{"formula": "Rb2Zn3GaP4", "sg": "C222, #21", "xc": "r2SCAN", "magnetic moment per atom [μB/atom]": 0.00}
{"formula": "LiZr3O5N", "sg": "P3m1, #156", "xc": "HSE06", "magnetic moment per atom [μB/atom]": 0.00}
{"formula": "AsOBr", "sg": "C2", "xc": "r2SCAN+D4", "magnetic moment per atom [μB/atom]": 0.00}
{"formula": "BaMg2Au2", "sg": "I4/mmm", "xc": "r2SCAN", "magnetic moment per atom [μB/atom]": 0.00}
{"formula": "molybdenum trioxide (MoO3)", "sg": "C2221, #20", "xc": "r2SCAN+D4", "magnetic moment per atom [μB/atom]": 0.00}
{"formula": "Th2N2ClF", "sg": "P4mm, #99", "xc": "r2SCAN+rVV10", "magnetic moment per atom [μB/atom]": 0.00}
{"formula": "Cs2NaSc3Hf2S10", "sg": "Cm, #8", "xc": "r2SCAN+rVV10", "magnetic moment per atom [μB/atom]": 0.00}
{"formula": "Cd2TeI2", "sg": "I-4m2, #119", "xc": "r2SCAN+rVV10", "magnetic moment per atom [μB/atom]": 0.00}
{"formula": "Na3Sm2(BO3)3", "sg": "Ama2, #40", "xc": "r2SCAN", "remark": "4f moments left out", "magnetic moment per atom [μB/atom]": 0.00}
{"formula": "Ca2RhH6", "sg": "Fm-3m, #225", "xc": "r2SCAN", "magnetic moment per atom [μB/atom]": 0.00}
{"formula": "ZrIBr", "sg": "Pmn21", "xc": "rev-vdW-DF2", "magnetic moment per atom [μB/atom]": 0.00}
{"formula": "AgZn2InTe4", "sg": "I-4", "xc": "r2SCAN+rVV10", "magnetic moment per atom [μB/atom]": 0.00}